First-principles data

monoclinic IGZO (P2/m, no. 10), Mg dopant on a Zn site neighboring a N dopant on an O site, with its cations ordered, on the O site with 2 Ga + 2 Zn neighbours at a mean 1.99 Å, net spin 2 μB at charge +3 and 1 μB at charge +2, in a metastable form at charge +3; DD-r2SCAN (remark: one charge is never the lowest (negative U); the pair isn't bound at some charges; such values missed their lab check); relaxation energy (charge +3, from the geometry of charge +2): 1.47 eV; Huang Rhys factor (charge +3, from the geometry of charge +2): 42; effective phonon energy (charge +3, along the +3/+2 configuration coordinate): 32 meV; relaxation energy (charge +2, from the geometry of charge +3): 1.63 eV; Huang Rhys factor (charge +2, from the geometry of charge +3): 44; effective phonon energy (charge +2, along the +3/+2 configuration coordinate): 34 meV
sphalerite-type cadmium telluride, Pd dopant on a Cd site, net spin 3 μB at charge +1 and 2 μB at charge 0; HISS (remark: such values missed their lab check); relaxation energy (charge +1, from the geometry of charge 0): 0.21 eV; Huang Rhys factor (charge +1, from the geometry of charge 0): 24; effective phonon energy (charge +1, along the +1/0 configuration coordinate): 8 meV; relaxation energy (charge 0, from the geometry of charge +1): 0.24 eV; Huang Rhys factor (charge 0, from the geometry of charge +1): 26; effective phonon energy (charge 0, along the +1/0 configuration coordinate): 8 meV
diamond cubic Si (Fd-3m), In on Si's site next to In on Si's site, net spin 0 μB at charge 0 and 1 μB at charge -1; DFT (r2SCAN) (remark: such values missed their lab check); relaxation energy (charge 0, from the geometry of charge -1): 0.13 eV; Huang Rhys factor (charge 0, from the geometry of charge -1): 7.4; effective phonon energy (charge 0, along the 0/-1 configuration coordinate): 18 meV; relaxation energy (charge -1, from the geometry of charge 0): 0.15 eV; Huang Rhys factor (charge -1, from the geometry of charge 0): 7.3; effective phonon energy (charge -1, along the 0/-1 configuration coordinate): 21 meV
wurtzite gallium nitride (P6₃mc, no. 186), Cd dopant on a Ga site neighboring a Ga vacancy, net spin 2 μB at charge +2 and 1 μB at charge +1; HISS (remark: the same atoms are lower as another defect; such values missed their lab check); relaxation energy (charge +2, from the geometry of charge +1): 0.76 eV; Huang Rhys factor (charge +2, from the geometry of charge +1): 19; effective phonon energy (charge +2, along the +2/+1 configuration coordinate): 35 meV; relaxation energy (charge +1, from the geometry of charge +2): 0.77 eV; Huang Rhys factor (charge +1, from the geometry of charge +2): 19; effective phonon energy (charge +1, along the +2/+1 configuration coordinate): 36 meV
wurtzite ZnO (P63mc), As on Zn's site, net spin 0 μB at charge +3 and 1 μB at charge +2; HISS (remark: one charge is never the lowest (negative U); from an extrapolated curve; such values missed their lab check); relaxation energy (charge +2, from the geometry of charge +3): 1.51 eV; Huang Rhys factor (charge +2, from the geometry of charge +3): 39
zinc-blende gallium arsenide, Tc dopant on a Ga site, net spin 1 μB at charge +1 and 0 μB at charge 0; HISS (remark: such values missed their lab check); relaxation energy (charge +1, from the geometry of charge 0): 0.08 eV; Huang Rhys factor (charge +1, from the geometry of charge 0): 3.5; effective phonon energy (charge +1, along the +1/0 configuration coordinate): 21 meV; relaxation energy (charge 0, from the geometry of charge +1): 0.08 eV; Huang Rhys factor (charge 0, from the geometry of charge +1): 3.5; effective phonon energy (charge 0, along the +1/0 configuration coordinate): 22 meV
zinc-blende indium phosphide, Ti dopant on an In site, net spin 0 μB at charge +1 and 1 μB at charge 0; DFT (r2SCAN) (remark: such values missed their lab check); relaxation energy (charge +1, from the geometry of charge 0): 0.14 eV; Huang Rhys factor (charge +1, from the geometry of charge 0): 5.7; effective phonon energy (charge +1, along the +1/0 configuration coordinate): 23 meV; relaxation energy (charge 0, from the geometry of charge +1): 0.14 eV; Huang Rhys factor (charge 0, from the geometry of charge +1): 5.6; effective phonon energy (charge 0, along the +1/0 configuration coordinate): 23 meV
alpha-aluminum oxide, Ag dopant on an Al site, net spin 1 μB at charge -1 and 0 μB at charge -2; HISS (remark: such values missed their lab check); relaxation energy (charge -1, from the geometry of charge -2): 1.57 eV; Huang Rhys factor (charge -1, from the geometry of charge -2): 45; effective phonon energy (charge -1, along the -1/-2 configuration coordinate): 28 meV; relaxation energy (charge -2, from the geometry of charge -1): 1.66 eV; Huang Rhys factor (charge -2, from the geometry of charge -1): 54; effective phonon energy (charge -2, along the -1/-2 configuration coordinate): 25 meV
monoclinic HfO2 (P21/c), Ca on Hf's site next to a vacancy of O, on the O site with 3 Hf neighbours at a mean 2.08 Å, net spin 0 μB at charge 0 and 1 μB at charge -1, in a metastable form at charge -1; DFT (r2SCAN) (remark: such values missed their lab check); relaxation energy (charge 0, from the geometry of charge -1): 1.27 eV; Huang Rhys factor (charge 0, from the geometry of charge -1): 41; effective phonon energy (charge 0, along the 0/-1 configuration coordinate): 26 meV; relaxation energy (charge -1, from the geometry of charge 0): 1.23 eV; Huang Rhys factor (charge -1, from the geometry of charge 0): 38; effective phonon energy (charge -1, along the 0/-1 configuration coordinate): 28 meV
low quartz (silica), Mg dopant on a Si site neighboring the Li interstitial, net spin 2 μB at charge +1 and 1 μB at charge 0; HISS (remark: the spin is unsure; such values missed their lab check); relaxation energy (charge +1, from the geometry of charge 0): 1.45 eV; Huang Rhys factor (charge +1, from the geometry of charge 0): 28; effective phonon energy (charge +1, along the +1/0 configuration coordinate): 44 meV; relaxation energy (charge 0, from the geometry of charge +1): 1.59 eV; Huang Rhys factor (charge 0, from the geometry of charge +1): 27; effective phonon energy (charge 0, along the +1/0 configuration coordinate): 52 meV
tetragonal germania, O vacancy, net spin 0 μB at charge +2 and 1 μB at charge +1; HISS (remark: one charge is never the lowest (negative U); from an extrapolated curve; such values missed their lab check); relaxation energy (charge +1, from the geometry of charge +2): 1.39 eV; Huang Rhys factor (charge +1, from the geometry of charge +2): 27
diamond-cubic germanium (Fd-3m, no. 227), Bi on a lattice site neighboring the O interstitial, net spin 1 μB at charge 0 and 0 μB at charge -1; hybrid DFT (HSE06) (remark: one charge is never the lowest (negative U); the pair isn't bound at some charges; such values missed their lab check); relaxation energy (charge 0, from the geometry of charge -1): 0.23 eV; Huang Rhys factor (charge 0, from the geometry of charge -1): 24; effective phonon energy (charge 0, along the 0/-1 configuration coordinate): 10 meV; relaxation energy (charge -1, from the geometry of charge 0): 0.41 eV; Huang Rhys factor (charge -1, from the geometry of charge 0): 27; effective phonon energy (charge -1, along the 0/-1 configuration coordinate): 15 meV